{"formula": "Pb₃₁Se₃₂Tc", "sg": "I4/mmm, no. 139", "xc": "r2SCAN+rVV10", "magnetic moment per atom [μB/atom]": 0.00}
{"formula": "GeN₃Sc₄", "sg": "P6₃/mmc, no. 194", "xc": "r²SCAN", "magnetic moment per atom [μB/atom]": 0.00}
{"formula": "Cu₄O₃₂Rh₄S₇Te", "sg": "Cm, no. 8", "xc": "HSE", "magnetic moment per atom [μB/atom]": 0.00}
{"formula": "Nb₅W₃", "sg": "R3m, no. 160", "xc": "r²SCAN", "magnetic moment per atom [μB/atom]": 0.00}
{"formula": "Pd5HgP", "sg": "P4/mmm", "xc": "r²SCAN", "magnetic moment per atom [μB/atom]": 0.00}
{"formula": "Mg₃MnO₄", "sg": "C2/m, no. 12", "xc": "r2SCAN+U", "magnetic moment per atom [μB/atom]": 0.00}
{"formula": "As₄HgSi₂Zn", "sg": "I-4, no. 82", "xc": "r²SCAN", "magnetic moment per atom [μB/atom]": 0.00}
{"formula": "C₂K₂MgO₆", "sg": "R-3m, no. 166", "xc": "r2SCAN+rVV10", "magnetic moment per atom [μB/atom]": 0.00}
{"formula": "chalcopyrite BeGeP₂", "xc": "r2SCAN+rVV10", "magnetic moment per atom [μB/atom]": 0.00}
{"formula": "CaN₄Ta₂", "sg": "Cmcm, no. 63", "xc": "r²SCAN", "magnetic moment per atom [μB/atom]": 0.00}
{"formula": "ErInNi", "sg": "P-62m, no. 189", "xc": "r²SCAN", "remark": "4f moments left out", "magnetic moment per atom [μB/atom]": 0.00}
{"formula": "CuPd₁₆Se₃₁", "sg": "P1, no. 1", "xc": "r²SCAN", "magnetic moment per atom [μB/atom]": 0.00}